Simulation summary

## B at the Ir/TaN coincidence phase boundary, (111) plane of Ir against the Ta-terminated (0001) plane of WC-type TaN, most stable site, one solute atom per 1.02 nm², matched at 16:13 surface cells, rotated by 13.9°, TaN strained by 2.7% and 2.7%
DFT-r2SCAN results
remark: an idealized interface, with no sites tried inside the TaN
r_min(B–Ir) measured from the solute: 2.04 Å
r_min(B–Ta) measured from the solute: 2.26 Å
atoms-in-molecules (AIM) charge of the B solute atom: -0.44 e
V_Voronoi of the B solute: 10.6 Å3